When Ag2NbO6Ta (space group R-3) (uniaxially strained by +2% along [0001]) is calculated with PBE, the computed band gap is 1.41 eV.
We ran PBE on rock-salt HfN (space group Fm-3m) and found that its cell parameter a is 4.544 Å, its D_calc is 13.63 g/cc, its mean NN distance is 2.272 Å, its shortest N–X distance (X in the first shell) is 2.272 Å and its maximum distance from N to its first-shell neighbors is 2.272 Å. In experiments on HfN (Fm-3m), a = 4.52 Å (fcc) and the density is 14 g/cm³.
When B3N4Sc (space group Imm2) (under 3 GPa) is calculated with LDA (remark: doubtful), the directionally averaged hole effective mass (harmonic mean) is 0.940 m₀.
We ran MS2 on Al3As2BP2 (space group Pmm2) and found that its directionally averaged hole effective mass (harmonic mean) is 0.332 m₀.
We ran PET-OMat-S (machine-learned potential) on Fe6MnPdPt2 (space group P4mm) and found that its second-order elastic constant C44 is 98.36 GPa, its Voigt-Reuss-Hill Poisson ratio ν_VRH is 0.325, its v_L (polycrystal) is 4.819 km s⁻¹, its transverse elastic wave velocity in the polycrystal is 2.452 km s⁻¹ and its Debye temperature from elastic constants is 348.3 K.
When Al2B3N5 (space group R3m) (uniaxially strained by +1.5% along [0001]) is calculated with PBEsol, the volume is 7.8 Å³/atom.
When CsCl-type AgLi (space group Pm-3m) (uniaxially strained by -1% along [110]) is calculated with PET-OMat-S (machine-learned potential) (remark: without LO-TO splitting), the maximum zone-center phonon frequency (no LO-TO splitting) is 310 1/cm.
We ran PBEsol on ScZnInO4 (space group R3m) (+2% biaxial strain in the (0001) plane) and found that its cell parameter a is 3.469 Å, its lattice parameter c is 25.96 Å, its D_calc is 5.327 g/cc, its mean NN distance is 2.044 Å, its shortest Zn–X distance (X in the first shell) is 1.969 Å and its maximum distance from Zn to its first-shell neighbors is 2.059 Å.
We ran PW91 on TiNb4C2N3 (space group R-3m) (remark: doubtful) and found that its DOS within ~0.2 eV of E_F is 0.402 states/eV per atom.
When O6TeTl6 (space group R-3) (uniaxially strained by +0.75% along [1-100]) is calculated with HSE06@PBE, the computed minimum direct energy gap is 2.421 eV.
We ran PBEsol on AsNi2P (space group Amm2) (Amm2-ordered, unlike-pair fraction 50%) and found that its DOS within ~0.4 eV of E_F is 0.533 states/eV per atom and its total energy with respect to the Amm2 configuration with 39% unlike-atom pairs is -1.964 meV atom⁻¹.
We ran LDA on w-AlN (+3.6% [0001]/[11-20] shear strain) and found that its directionally averaged hole effective mass (harmonic mean) is 0.723 m₀, its E_strain is 4.778 meV atom⁻¹ and its shear stress component is 4.139 GPa.
When MgTiO3 (space group P4mm) is calculated with rev-vdW-DF2 (remark: doubtful: the cell is unstable against strain in DFT), the second-order elastic constant C11 is 171.1 GPa, the second-order elastic constant C12 is 37.30 GPa, the second-order elastic constant C13 is 46.14 GPa, the second-order elastic constant C33 is 70.66 GPa and the second-order elastic constant C44 is -165.0 GPa.
We ran PBE on MgZnIn4O8 (space group F-43m) and found that its volume is 13.2 Å³/atom.
When SeS (space group C2) (C2 order with 33% unlike pairs) is calculated with PET-MAD-S 1.6 (machine-learned potential) (remark: doubtful: it includes the strain energy of another functional's geometry), the ΔE_f is 0.05 eV per atom.
We ran PBEsol on PdPtSn8 (space group C222) (+2% uniaxial deformation along [100], cell otherwise fixed) and found that its mean NN distance is 2.792 Å, its shortest Sn–X distance (X in the first shell) is 2.791 Å and its maximum distance from Sn to its first-shell neighbors is 2.813 Å.